DFT results

lithium carbodiimide in I4/mmm, #139; r2SCAN; total magnetic moment per atom: 0.00 Bohr magnetons per atom
Sr2FeO3F in P4/nmm, #129; r²SCAN+U; total magnetic moment per atom: 0.00 Bohr magnetons per atom
CaGeO3 wollastonite in P-1; r2SCAN; total magnetic moment per atom: 0.00 Bohr magnetons per atom
SrCu4As2 in R-3m; r2SCAN; total magnetic moment per atom: 0.00 Bohr magnetons per atom
Ho8PdCu8Pb7 in Fmm2, #42; r2SCAN (remark: 4f moments left out); total magnetic moment per atom: 0.00 Bohr magnetons per atom
Ta4Ir in I4/m, #87; r2SCAN; total magnetic moment per atom: 0.00 Bohr magnetons per atom
Sc2Si3O9 in P63/mcm, #193; r2SCAN; total magnetic moment per atom: 0.00 Bohr magnetons per atom
Tl2Te3 in Cc; r²SCAN+rVV10; total magnetic moment per atom: 0.00 Bohr magnetons per atom
Pb5Cu2(CO3)(SO4)3(OH)6 in Pmn21, #31; r2SCAN; total magnetic moment per atom: 0.00 Bohr magnetons per atom
V2Sb in P4/nmm, #129; r2SCAN (remark: the magnetic order is undecided); total magnetic moment per atom: 0.24 Bohr magnetons per atom
WTc2P12 in C2/c, #15; r2SCAN; total magnetic moment per atom: 0.00 Bohr magnetons per atom
ZrPt6Sn in P4/mmm, #123; r²SCAN+rVV10; total magnetic moment per atom: 0.00 Bohr magnetons per atom
Hf2MnIr in Fm-3m, #225; PBEsol; total magnetic moment per atom: 0.00 Bohr magnetons per atom
Ta2S in Pbcm; r2SCAN; total magnetic moment per atom: 0.00 Bohr magnetons per atom
CuScSnS3 in Cmc21; HSE06+D3; total magnetic moment per atom: 0.00 Bohr magnetons per atom
B2 AuZn; r2SCAN; total magnetic moment per atom: 0.00 Bohr magnetons per atom